Simulation summary

We ran ωB97M-V/C-PCM//B3LYP-D4 with no outer waters on the aqueous equilibrium [Ta(HPO4)(OH)3(H2O)2] + H3PO4 ⇌ [Ta(H2PO4)2(OH)3(H2O)] + H2O (ligand, in any protonation state: phosphate) (remark: not checked against measurements, and ωB97M-V/SMD's mean absolute error on binding constants is 8.1 log units) and found that its log10 of the equilibrium constant at 25 °C is 10.7.
We ran r²SCAN ΔSCF on r²SCAN+rVV10 geometries on fully oxygen-covered TiN(111), with the O adatoms extending the N sublattice and a third of them carrying H (remark: its lab check passed, but had no case like this; an idealized termination) and found that its core-level N 1s binding energy (interior line, in the bulk, from the Fermi level, calibrated to one measured line) is 397.22 eV.
When the reaction in which Cl2 in water oxidizes the germanium–silicon bond of the SiGe model cluster Ge(SiH3)(OH)2-SiH3 (3 additional explicit water molecules, 1 M etchant, single-step oxidation) is calculated with ωB97M-V/SMD//B3LYP-D4 (remark: this method missed its lab check; the change with temperature is unreliable; ωB97M-V's barriers for Ge and SiGe are far above those from measured etch rates), the Gibbs energy barrier at 80 °C (largest rise from the reactants or any minimum reached first) is 91.2 kJ/mol and the log10 of the Eyring rate per bond in s⁻¹ (80 °C, 1 mol/L of etchant) is -0.6.
We ran RPBE + transition-state theory with r²SCAN vibrations on the Ta vacancy on Si/Ta-terminated C40 TaSi2(11-20) (ideal cut, lowest-energy termination) (remark: the same calculation in r2SCAN missed its lab check on pure metals' adatoms; a lower path may exist; a lower form of the defect may exist; may not be converged with the cell's size; this ideal face wouldn't be stable in equilibrium) and found that its log10 of the defect's own diffusion coefficient in cm²/s at 300 °C (across [001]) is -20.7.
When wurtzite AlN with Sc on 8.33% of the cation sites ((0001) film at -1% biaxial strain, one quasi-random Al44Sc4N48 cell, lowest unconstrained path found for polarization reversal in 48 formula units) is calculated with HSE06 on r²SCAN+rVV10 geometries, the calculated band gap (at the transition state) is 5.04 eV.
We ran r²SCAN-D4/SMD//B3LYP-D4 on the aqueous cleavage of the Si-O bond of Si(OH)3-OB(OH)3⁻ (a cluster model of borosilicate glass) by water (helped by H3PO4) (3 additional explicit water molecules, 1 M etchant, associative mechanism) (remark: this method missed its lab check; the change with temperature is unreliable) and found that its log10 of the Eyring rate per bond in s⁻¹ (80 °C, 1 mol/L of etchant) is 2.0 and its log10 of the Eyring rate per bond in s⁻¹ (160 °C, 1 mol/L of etchant) is 3.9.
We ran rev-vdW-DF2 on Ru(C2H5)Cl3* on Ru(0001) and found that its longest Ru-Cl bond length within the adsorbate is 2.75 Å.
We ran r²SCAN on r²SCAN+rVV10 geometries on the adsorbed product of the step N-H* + ZrCl4 → N-ZrCl3* + HCl on (0001) surface of β-Si3N4 with NH2 and NH coverages of 6.0 and 6.0 nm⁻² (surface coverage 0.67 nm⁻²) (remark: the product may have lower forms) and found that its shift of the vacuum level by the adsorbate (relative to the adsorbate-free surface) is 1.68 eV.
When the dissociation of adsorbed Si3H8 into adsorbed SiH3SiH2 and SiH3 on the Si-terminated CoSi2(111) surface precovered with 16.1 silicon atoms per nm² (A = 1.12 nm²) is calculated with RPBE//rev-vdW-DF2 (remark: not checked against measurements), the reaction energy (each species adsorbed separately) is -1.05 eV.
We ran PBE0-D3(BJ)/SMD//B3LYP-D4 on the aqueous cleavage of the Hf-O bond of Hf(OH)3-OAl(OH)2(H2O) (a cluster model of doped or mixed HfO2) by H3PO4 (microsolvated by 3 extra waters, 1 mol/L etchant, metal binds the entering ligand first) (remark: this method missed its lab check; the change with temperature is unreliable; the metal has fewer neighbors than in many solids, so may react far more easily than its film; the metal may hold too few waters; ωB97M-V's barriers on metals are below measured ones; forms with a further bridge, which can be much lower, were left out) and found that its log10 of the Eyring rate per bond in s⁻¹ (80 °C, 1 mol/L of etchant) is 5.0 and its log10 of the Eyring rate per bond in s⁻¹ (160 °C, 1 mol/L of etchant) is 6.4.
When the reaction Ga(CH3)3(g) → Ga(CH3)2* + CH3* (dissociative adsorption; Ga(CH3)2 goes to the As atom and CH3 to the Ga atom) at two bonded surface atoms (bare Ga and bare As) on clean GaAs(110) surface (surface supercell of 1.35 nm²) is calculated with r²SCAN+rVV10, the length of the new Ga-As bond in the product is 2.43 Å and the length of the new C-Ga bond in the product is 1.97 Å.
We ran harmonic transition-state theory on r²SCAN+rVV10//rev-vdW-DF2 on CH2C(O)CHC(CH2)O* → CH2C(O)CHC(CH)O* + H* on Mo(321) (remark: the same calculation in rev-vdW-DF2 missed its lab check on barriers) and found that its log10 of the forward rate constant in s⁻¹ (200 °C) is 9.6, its log10 of the forward rate constant in s⁻¹ (300 °C) is 10.2, its log10 of the forward rate constant in s⁻¹ (400 °C) is 10.6 and its log10 of the backward rate constant in s⁻¹ (300 °C, per site at unit coverages) is 1.6.